| crystal | symmetry | theory | tuned share of exact exchange at short range [%] | spread of the Wannier function that it's tuned on [Å²] |
|---|---|---|---|---|
| Sn2Sb2Se5 | P-3m1 | an optimally tuned hybrid (PBE-based) | 19.5 | 4.35 |
| hexagonal YGaO3 | P6_3cm | an optimally tuned hybrid (PBE-based) | 25.3 | 1.05 |
| Ga3SiCN3 | Pm | an optimally tuned hybrid (PBE-based) | 25.2 | 2.24 |
| Ruddlesden-Popper Ba2SnO4 | I4/mmm | an optimally tuned hybrid (PBE-based) | 23.2 | 1.52 |
| CaLu2O4 | Pnma | an optimally tuned hybrid (PBE-based) | 28.2 | 1.16 |
| magnesium germanium phosphide | I-42d | an optimally tuned hybrid (PBE-based) | 23.1 | 3.07 |
| RbSb5S8 | Cm | an optimally tuned hybrid (PBE-based) | 22.5 | 2.17 |
| actinium nitride | P6_3mc | an optimally tuned hybrid (PBE-based) | 12.7 | 2.80 |
| AgHg2BS4 | I-4 | an optimally tuned hybrid (PBE-based) | 23.9 | 2.24 |
| Hg3WO6 | P-1 | an optimally tuned hybrid (PBE-based) | 20.3 | 0.87 |
| 4H-ZnS | P63mc | an optimally tuned hybrid (PBE-based) | 32.5 | 2.02 |
| baddeleyite-type niobium oxynitride | - | an optimally tuned hybrid (PBE-based) | 11.6 | 2.04 |
| LaAuO3 | Pbcm | an optimally tuned hybrid (PBE-based) | 21.7 | 1.32 |
| AgHgSF | Pmma | an optimally tuned hybrid (PBE-based) | 26.4 | 2.02 |
| SrIn2O4 | Pnma | an optimally tuned hybrid (PBE-based) | 23.6 | 1.24 |
| silver tellurite | P2_1/c | an optimally tuned hybrid (PBE-based) | 41.3 | 0.77 |
| K3Cd2SbO6 | C2/m | an optimally tuned hybrid (PBE-based) | 22.9 | 1.45 |
| B20 ruthenium monosilicide | - | an optimally tuned hybrid (PBE-based) | 4.8 | 3.82 |
| Ca5Zr3F22 | P2_12_12 | an optimally tuned hybrid (PBE-based) | 45.9 | 0.60 |
| (CH3NH3)2HgCl4 | Cmce | an optimally tuned hybrid (PBE-based) | 41.9 | 1.46 |
| Bi2TiO5 | Cmc21 | an optimally tuned hybrid (PBE-based) | 21.3 | 1.09 |
| LiCa3Zr3TaO12 | P2_1 | an optimally tuned hybrid (PBE-based) | 26.9 | 1.14 |
| Zn4TeSe3 | P-43m | an optimally tuned hybrid (PBE-based) | 33.0 | 2.97 |
| wurtzite GaN | P63mc | an optimally tuned hybrid (PBE-based) | 22.1 | 1.88 |
| monoclinic copper germanium sulfide | Cc | an optimally tuned hybrid (PBE-based) | 23.7 | 3.31 |
| potassium perrhenate | I4_1/a | an optimally tuned hybrid (PBE-based) | 27.8 | 3.01 |
| Cu2CdSiTe2S2 | C2 | an optimally tuned hybrid (PBE-based) | 26.7 | 0.74 |
| CdInSbTe | R3m | an optimally tuned hybrid (PBE-based) | 25.3 | 4.66 |
| Zn2SnSiP4 | I-4 | an optimally tuned hybrid (PBE-based) | 22.8 | 3.05 |
| tin disulfide | Fd-3m | an optimally tuned hybrid (PBE-based) | 21.2 | 2.48 |
| CaZrGeO5 | P-1 | an optimally tuned hybrid (PBE-based) | 25.9 | 1.14 |
| Ge4TeS3 | P-1 | an optimally tuned hybrid (PBE-based) | 24.9 | 3.73 |